Simulation summary

With DFT-r2SCAN, we obtain for tetragonal Pd$_2$Pt$_6$In in P4$_2$/mnm, #136 a mean Bader effective charge Q$_B$ of Pd of 0.01 e, a mean Bader effective charge Q$_B$ of Pt of -0.19 e and a mean Bader effective charge Q$_B$ of In of 1.10 e.